| Crystal | System | Theory | Remark | ⁷¹Ga quadrupolar coupling constant C_Q [MHz] |
|---|---|---|---|---|
| amorphous InGaZnO4 | Ga atom (bonded to 4 O; 3.90 Å from the defect) at an O vacancy (charge +2; the missing O was bonded to 1 In and 2 Zn; nearest metals In at 2.2 Å, Zn at 2.4 Å, Zn at 2.5 Å, Ga at 2.7 Å and Ga at 2.8 Å) | HSE06 on r2SCAN geometries | such values missed their lab check; a learned potential made the glass; the sign means little, as η is near 1 | 10.8 |